DFT results

MgV0.5Cr1.5O4 (Fd-3m), random alloy by r2SCAN+U => net spin magnetization 0.00 μ_B/atom
Gd₀.₅Y₀.₅NbO₄ (No. 15), substitutionally disordered alloy by r²SCAN => net spin magnetization 0.00 μ_B/atom
LaTi₀.₆₂₅Sc₀.₃₇₅O₃ (No. 62), substitutionally disordered alloy by r2SCAN+U => net spin magnetization 0.00 μ_B/atom
(Fe₀.₇₅In₀.₂₅)₂O₃ (No. 167), substitutionally disordered alloy by r2SCAN+U => net spin magnetization 0.00 μ_B/atom